Simulation summary

Task: estimate the HSE06 result for SrLi2Y3S6 (C2/m).
Answer: elastic Debye temperature 377.0 K

Task: estimate the SevenNet-l3i5 (machine-learned potential) result for tetragonal RhCaO (P4_2/mmc, No. 131).
Answer: elastic constant C44 14.77 GPa, Poisson's ratio (Hill average) 0.327, longitudinal speed of sound in a polycrystal 4.417 km/s, transverse speed of sound in a polycrystal 2.241 km/s and elastic Debye temperature 292.2 K

Task: estimate the SevenNet-0 (machine-learned potential) result for cubic Pd7Ta (Fm-3m, No. 225) (remark: without LO-TO splitting).
Answer: highest zone-center phonon 196 cm⁻¹

Q: What does EAM (force field) give for monoclinic AlWMo4 (C2/m, No. 12) ((001) plane strained biaxially by +2%, remaining dimensions unchanged)?
A: The energy relative to the unstrained cell is 19.11 meV/atom and the mean in-plane stress, positive in tension is 9.192 GPa.

Task: estimate the PBE+U result for tetragonal Fe2RbCs2F7 (I4/mmm, No. 139).
Answer: magnetic moment 0.00 μB per atom

Q: What does SevenNet-l3i5 (machine-learned potential) give for tetragonal WNa4O5 (I4, No. 79)?
A: The lowest optical phonon at the zone centre (negative if imaginary) is 142.0 cm⁻¹.

Q: What does PET-OMat-S (machine-learned potential) give for monoclinic VSn2S4Te2 (Cm, No. 8) (remark: doubtful: it includes the strain energy of another functional's geometry)?
A: The formation energy is -0.34 eV per atom.

Q: What does r2SCAN give for Mn5ZnGa4 (P4/mmm) (+1.6% biaxial strain in the (001) plane)?
A: The density of states within about 0.2 eV of the Fermi level is 0.505 states/eV per atom, the spin polarisation near the Fermi level is -35.58 % and the largest spin moment on one atom is 3.085 μB.

Task: estimate the PBEsol result for monoclinic MoHf5C4N2 (C2/m, No. 12) (in the Hf5ZrC4N2 lattice).
Answer: density of states within about 0.4 eV of the Fermi level 0.273 states/eV per atom

Task: estimate the PBEsol+SOC result for tetragonal GaRh2V (I4/mmm, No. 139).
Answer: magnetic moment 0.10 μB per atom

Q: What does r2SCAN give for Sn4Cd2S3Te3 (P2/m)?
A: The mean distance from the Cd site to its 6 nearest neighbours is 2.997 Å.

Task: estimate the optB88-vdW result for cubic Ni2GeS4 (Fd-3m, No. 227) ((001) plane strained biaxially by +3%, remaining dimensions unchanged).
Answer: theoretical band gap 0.00 eV

Q: What does r2SCAN give for rhombohedral Ga2Mg3O6 (R3m, No. 160)?
A: The theoretical smallest direct gap is 3.353 eV.

Task: estimate the MACE-MPA-0 (machine-learned potential) result for Ti3Pd4Si4 (Immm).
Answer: formation energy -0.71 eV per atom

Q: What does r2SCAN give for orthorhombic magnesium gallate (Pnma, No. 62)?
A: The longest distance from O to its first shell of neighbours is 2.321 Å.

Task: estimate the HSE06+D3(BJ) result for monoclinic SnHf2Te6 (C2/m, No. 12) (in the Hf2VTe6 lattice).
Answer: theoretical band gap 0.00 eV

Q: What does LDA give for orthorhombic Be2C3 (Pnnm, No. 58) (remark: doubtful: it includes the strain energy of another functional's geometry)?
A: The formation energy is 0.36 eV per atom.

Q: What does B3PW91 give for orthorhombic CuLuBaTe3 (Cmcm, No. 63)?
A: The theoretical band gap is 1.65 eV.

Q: What does PBEsol give for monoclinic calcium thiosilicate (P2_1/m, No. 11)?
A: The formation energy is -1.55 eV per atom.

Q: What does PBEsol give for In2B2PSb3 (P-4m2)?
A: The formation energy is 0.29 eV per atom.

Q: What does MACE-MPA-0 (machine-learned potential) give for orthorhombic CoLa2N3 (Immm, No. 71)?
A: The formation energy is -1.01 eV per atom.

Task: estimate the BEEF-vdW result for Lu3ZrRu4 (C2/m).
Answer: density of states within about 0.4 eV of the Fermi level 0.764 states/eV per atom

Task: estimate the PET-MAD-S 1.6 (machine-learned potential) result for CsKGa2Pb2 (P4mm) (remark: doubtful: it relaxed to a cell whose proportions differ from the given one's by over 8%).
Answer: bulk modulus 19 GPa

Task: estimate the LDA result for C4H6N4O3S2 (P-1) (at 3 GPa).
Answer: electron effective mass 2.56 electron masses

Q: What does r2SCAN give for rhombohedral MoLu6O12 (R-3, No. 148)?
A: The volume is 12.8 Å³ per atom.

Task: estimate the PBEsol result for rhombohedral MnBa3O4 (R-3c, No. 167).
Answer: volume 18.2 Å³ per atom

Q: What does EAM (force field) give for tetragonal Ni12WMg3 (P4/mmm, No. 123) (remark: doubtful: it relaxed to a cell whose proportions differ from the given one's by over 8%)?
A: The lowest optical phonon at the zone centre (negative if imaginary) is 38.04 cm⁻¹.

Q: What does HSE06 give for tetragonal SnRb2ClBr5 (I4mm, No. 107)?
A: The density is 3.806 g/cm³, the mean distance to the nearest neighbour is 2.842 Å, the lattice constant a is 7.667 Å, the lattice constant c is 10.76 Å and the mean distance from the Sn site to its 6 nearest neighbours is 2.584 Å.

Task: estimate the PBE0 result for hexagonal ZnPbSSe (P6_3mc, No. 186) (in the HgZnSSe lattice).
Answer: theoretical smallest direct gap 1.844 eV

Task: estimate the BEEF-vdW result for ScCa2TaO6 (Fm-3m) (remark: without LO-TO splitting).
Answer: highest zone-center phonon 877 cm⁻¹

Task: estimate the SOGGA result for orthorhombic NiCoRuTa (Pmmm, No. 47).
Answer: density of states within about 0.2 eV of the Fermi level 0.886 states/eV per atom, mean Fermi velocity 2.954 10⁵ m/s, spin polarisation near the Fermi level -0.55 % and largest spin moment on one atom 0.648 μB

Task: estimate the TM result for rhombohedral TiKTe2 (R3m, No. 160).
Answer: formation energy -0.88 eV per atom